- La3CuO6 (P2/m, monoclinic), (110) facet, film 6.3 angstroms in thickness: DFT-LDA ionization energy 5.40 eV